Within HSE06, HfTiFe3Sb2 (space group R3m, rhombohedral) (remark: doubtful: two programs disagree under PBEsol) is found to have an imaginary refractive index (589 nm) of 0.653. Zr2Co2Ni (space group Immm, orthorhombic) (under biaxial strain of -0.8% in the (001) plane) was studied in r²SCAN, where its distance from Co to its farthest first-shell neighbor equals 2.755 angstrom and its strain perpendicular to the (001) plane equals 0.949 %.